First-principles data

Cd3Be2Te5 [Imm2]
functional: PBEsol
remark: without LO-TO splitting
highest phonon wavenumber at q = 0 (without LO–TO splitting): 449 1/cm

PbGe2SeTe2 [No. 139]
functional: PET-OMat-S (machine-learned potential)
remark: without LO-TO splitting
highest phonon wavenumber at q = 0 (without LO–TO splitting): 110 1/cm